At the r2SCAN level, Ge6TeSe5 in Cm (remark: doubtful) shows an electron effective mass of 0.24 m_e.

At the PBEsol level, ordered LaPSe₀.₈₇₅S₀.₁₂₅ in Pm shows an electron effective mass of 0.34 m_e.